Simulation summary

rutile tin dioxide (space group P42/mnm), arsenic on the oxygen site (AsO), charge state +3, As relaxed off-center, resembling an interstitial–vacancy pair by HSE06 => distance from As to O (the 2 nearest O among the neighbors of As and of its starting site) 1.82 Å, stretching force constant between As and O (the 2 nearest O among the neighbors of As and of its starting site) 15.0 eV/Å², distance from As to Sn (the nearest Sn among the neighbors of As and of its starting site) 2.46 Å, stretching force constant between As and Sn (the nearest Sn among the neighbors of As and of its starting site) 15.2 eV/Å², distance from As to Sn (the 2nd to 3rd nearest Sn among the neighbors of As and of its starting site) 3.10 Å, stretching force constant between As and Sn (the 2nd to 3rd nearest Sn among the neighbors of As and of its starting site) 2.0 eV/Å²